First-principles data

- non-crystalline In-Ga oxide of metal composition In:Ga = 1:5, Ga atom (bonded to 4 O; 3.93 Å from the defect) at an O vacancy holding two H (charge 0; as two H on metals; the missing O was bonded to 3 Ga; nearest metals Ga at 2.0 Å, Ga at 2.0 Å, Ga at 2.5 Å, Ga at 3.2 Å and Ga at 3.6 Å): LAK on r2SCAN geometries (remark: such values missed their lab check; a learned potential made the glass) quadrupole coupling C_Q of ⁷¹Ga -13.8 MHz
- gaseous InCl3(PMe3), name: trichloro(trimethylphosphine)indium: binary-encounter-Bethe (BEB) theory on Hartree-Fock orbitals with an ωB97M-V threshold (remark: not checked against measurements) electron-impact ionization rate coefficient (Maxwellian electrons, kT = 2 eV) 4.4e-16 m³/s, electron-impact ionization rate coefficient (Maxwellian electrons, kT = 3 eV) 4.1e-15 m³/s, electron-impact ionization rate coefficient (Maxwellian electrons, kT = 5 eV) 2.9e-14 m³/s, electron-impact ionization rate coefficient (Maxwellian electrons, kT = 10 eV) 1.6e-13 m³/s
- gaseous TeH(OMe), name: hydrido(methoxo)tellurium: binary-encounter-Bethe (BEB) theory on Hartree-Fock orbitals with an ωB97M-V threshold (remark: not checked against measurements) peak total electron-impact ionization cross section 9.45 Å², electron energy at the peak of the ionization cross section 68 eV
- diamond(111) with each topmost C atom bonded to one H atom, loss peak (mostly the C-H stretch of CH bonded to three C) in the infrared difference spectrum (after less before, reacting groups only, field normal to the surface, 20 cm-1 line width) of the step C-H* + HfCl4 → C-HfCl3* + HCl, 0.9 nm² cell: r2SCAN+rVV10 (remark: not checked against measurements; the product may have lower forms) infrared intensity lost (per cell, as that of one line of the same height) 15 km/mol
- AlCu in C2/m, no. 12, Co at the Al position (Co(Al)), the 4i Al site whose nearest neighbor is Cu at 2.43 Å, cell with β = 125°: PBEsol + defect scattering theory (remark: not checked against measurements; the functionals differ widely) residual resistivity in the dilute limit (averaged over directions) 17.2 μΩ cm per at.%
- melt-quenched amorphous InGaZnO4 (quench rate 3 K/ps), Ga atom (bonded to 4 O at 1.82 to 1.88 Å) (the higher in coupling of 2 such), defect-free, quenched sample 8: r2SCAN meta-GGA (remark: such values missed their lab check; a learned potential made the glass) quadrupole coupling C_Q of ⁷¹Ga 17.1 MHz, field-gradient asymmetry η 0.56
- clean Ru(0001), reaction [C5H7O2]* + CoCp(CO)2 → [C5H7O2]Co(C5H5)(CO)* + CO (CoCp(CO)2 = dicarbonyl(cyclopentadienyl)cobalt) at a full inhibitor layer of acetylacetone (enol) (bound by Hacac → C5H7O2* + ½ H2; 2.5 per nm²), 1.57 nm² cell, gas at 10 Pa: transition-state theory on optB88-vdW//r2SCAN+rVV10 (remark: not checked against measurements; no saddle was found; the products lie above the transition state; with estimated vibrations) log10 of the net rate per site in s⁻¹, ignoring competing reactions (150 °C) -16.3, log10 of the net rate per site in s⁻¹, ignoring competing reactions (250 °C) -13.5, log10 of the net rate per site in s⁻¹, ignoring competing reactions (350 °C) -11.5
- α-quartz SiO2 in P3221, Hf on Si's site next to interstitial H, charge +1, C1 symmetry: RPBE at r2SCAN's lattice (remark: further local modes may be missing) bond length H-O (at the defect) 0.998 Å, distance H···O (to the nearest acceptor that the defect's H faces) 1.931 Å
- the reaction Ta(N(CH3)2)4(NH2)* + H* → Ta(N(CH3)2)3(NH2)* + HN(CH3)2* on N-terminated ε-TaN(10-11): harmonic transition-state theory on RPBE//rev-vdW-DF2 (remark: a much lower path may exist) log10 of the forward rate constant in s⁻¹ (200 °C, per site at unit coverages) -16.1, log10 of the forward rate constant in s⁻¹ (300 °C, per site at unit coverages) -10.9, log10 of the forward rate constant in s⁻¹ (400 °C, per site at unit coverages) -7.3, log10 of the backward rate constant in s⁻¹ (300 °C, per site at unit coverages) -25.2
- zinc blende Si0.5Ge0.5 in F-43m, no. 216, Zr at an interstitial site (Zr(i)), an ordered alloy, in the lowest form on its migration path: DFT (PBEsol) (remark: not checked against measurements) isotropic principal value of the elastic dipole (positive if it expands the crystal) (charge +1, Fermi level at the valence band top) 8.7 eV
- the reaction Al(N(CH3)3)* → Al* + N(CH3)3* on Al-terminated RuAl(100): r2SCAN+rVV10//rev-vdW-DF2 (remark: the same calculation in rev-vdW-DF2 missed its lab check; only an estimate, as no saddle converged) activation barrier from the adsorbed reactant 0.23 eV
- isolated neutral Zr–Tl diatomic system, lowest electronic state found, relative to the separate atoms: scalar-relativistic ωB97M-V (remark: not checked against measurements) interaction energy (0.35 Å apart) 10881.3 eV, interaction energy (0.4 Å apart) 7496.5 eV, interaction energy (0.45 Å apart) 5245.7 eV, interaction energy (0.5 Å apart) 3744.0 eV, interaction energy (0.6 Å apart) 2055.9 eV, interaction energy (0.7 Å apart) 1206.8 eV
- V_N near the SiO2/Si3N4 interface, 4.6 Å into the amorphous Si3N4 from interface 1, at a site bonded to 3 Si: HSE06 hybrid DFT (remark: one site in one model) net spin moment (charge state 0) 1 μB, shortest distance across the vacancy, Si-Si (charge state 0) 2.16 Å, largest Hirshfeld spin of one atom, on Si (charge state 0) 0.50 μB
- tetragonal (P42/nmc) Hf0.5Zr0.5O2:Ga with Ga at a cation-site fraction of 6.25% and compensating V_O at an O-site fraction of 1.56%, clamped to the polar phase's (001) plane at 0% biaxial strain, in its own lowest orientation, one quasi-random Hf15Zr15Ga2O63 cell: r2SCAN+rVV10 (remark: the tetragonal cell is distorted, and is tetragonal only on average) volume per cation site 33.36 Å³, mean in-plane stress (positive if tensile) 0.6 GPa
- rock-salt AlN doped with 4.17 at.% Er (cation basis), stress-free, one quasi-random Al46Er2N48 cell: r2SCAN meta-GGA (remark: the same calculation in HSE06 missed its lab check; 4f levels left out) computed band gap (counting any defect levels) 4.6 eV
- otherwise H-saturated 4H-SiC(11-20) surface, band of the Si-H stretch of SiH bonded to three C (the lower in wavenumber of 2 such; one mode per cell) at the reacting site before the step SiH4(g) → SiH3* + H* (at two bonded surface atoms (bare Si and bare C)), 1.1 nm² cell: DFT (PBEsol) mean length of the stretching bonds 1.510 Å
- hexagonal La2O3, O vacancy (V(O)), on the O site with 6 La neighbours at a mean 2.73 Å, net spin 0 μB at charge +2 and 1 μB at charge +1, in a metastable form at charge +2: DD-r2SCAN (remark: such values missed their lab check) relaxation energy (charge +2, from the geometry of charge +1) 0.88 eV, Huang Rhys factor (charge +2, from the geometry of charge +1) 40, effective phonon energy (charge +2, along the +2/+1 configuration coordinate) 16 meV, relaxation energy (charge +1, from the geometry of charge +2) 1.06 eV, Huang Rhys factor (charge +1, from the geometry of charge +2) 41, effective phonon energy (charge +1, along the +2/+1 configuration coordinate) 20 meV
- the aqueous cleavage of the B-O bond of [BF3-OH]⁻ by HF with H3O⁺, 3 further explicit waters, etchant at 1 mol/L, its parts already together, direct path with no adduct: LC-ωPBE-D3(BJ)/SMD//B3LYP-D4 (remark: this method missed its lab check) Gibbs energy barrier at 25 °C (largest rise from the reactants or any minimum reached first) 94.0 kJ/mol, log10 of the Eyring rate per bond in s⁻¹ (25 °C, 1 mol/L of preassociated etchant) -3.7
- HfO2 (polar orthorhombic Pca2₁) doped with Ba on 3.12% of the cation sublattice and charge-balanced by vacancies on 1.56% of O sites, (111) film at -1% biaxial strain, one quasi-random Hf31BaO63 cell, single domain, axis 1 the long one and 3 along the polarization as counted from fluorite: r2SCAN meta-GGA (remark: not checked against measurements) piezoelectric constant d33,f of a clamped film (along its normal) -3.01 pm/V
- CO* on Pt(111): r2SCAN+rVV10//rev-vdW-DF2 (remark: the same calculation in rev-vdW-DF2 missed its lab check) adsorption energy (negative if bound) -2.15 eV, formation energy (against CH4(g), H2O(g) and H2(g)) 0.92 eV
- amorphous 4:1:1 indium-gallium-zinc oxide, O atom (neighbours Ga at 1.81 Å (which has 4 O), In at 2.18 Å (6 O), In at 2.20 Å (5 O); 2.52 Å from the defect) at an O vacancy (charge +2; the missing O was bonded to 3 In and 1 Ga; nearest metals In at 2.2 Å, Ga at 2.2 Å, In at 2.4 Å, In at 2.7 Å and Zn at 3.0 Å): LAK with a full core hole on r2SCAN geometries (remark: such values missed their lab check; a learned potential made the glass; includes a lasting rearrangement of the glass) shift of the onset of the O K-edge absorption (relative to the same atom without the defect) -0.61 eV, shift of the centroid of the O K-edge absorption (relative to the same atom without the defect) -0.29 eV
- shorted metal-ferroelectric-metal structure of Pca2_1 Hf0.5Zr0.5O2(001) with O-terminated RuO2(100) as top and bottom electrodes, 8 cation planes thick, ordered alloy, rutile RuO2 strained to fit the film, abrupt single-domain model, polarization counted from cubic fluorite: LDA on r2SCAN+rVV10 geometries (remark: the same calculation in HSE06 missed its lab check; sensitive to spin; the film became distorted at an interface) electron barrier (interface that the polarization points away from) 3.17 eV, electron barrier (interface that the polarization points toward) 1.71 eV, hole barrier (interface that the polarization points away from) 0.79 eV, hole barrier (interface that the polarization points toward) 2.25 eV
- Hf0.5Zr0.5O2 (polar orthorhombic Pca2₁) doped with La on 6.25% of the cation sublattice and charge-balanced by vacancies on 1.56% of O sites, (001) film at 0% biaxial strain, one quasi-random Hf15Zr15La2O63 cell, uniform polarization reversal with oxygen crossing the cation planes, through Pbcm: r2SCAN meta-GGA (remark: the same calculation in r2SCAN+rVV10 missed its lab check; real films switch at far lower fields) intrinsic coercive field from the path's steepest slope (forward) 17.1 MV/cm, intrinsic coercive field from the path's steepest slope (backward) 16.7 MV/cm
- one oxygen atom introduced into the amorphous Ta50Si20N30 structure, mean over cells, without zero-point energy: r2SCAN meta-GGA (remark: not checked against measurements; for H in metallic glasses such barriers are mostly above the measured ones; a learned potential made the glass) activation energy of permeation (per atom, from triplet O2 gas) -1.23 eV